Computed values

Crystal & Space group & System & Functional & Work function [eV] & measured \\
\hline
CrB2(11-20) surface & P63/mmc & NSP calculation & DFT-r2SCAN & 3.6 & CrB2 (P6/mmm): work function 3.2 eV (298 K) \\
Re2Al(105) surface & I4/mmm & - & DFT-r2SCAN & 4.6 & - \\
CaRhIr(011) surface & Cmcm & - & DFT-r2SCAN & 3.3 & - \\
KSrCu2Sb2(0001) surface & P-3m1 & - & r²SCAN+rVV10 & 1.6 & - \\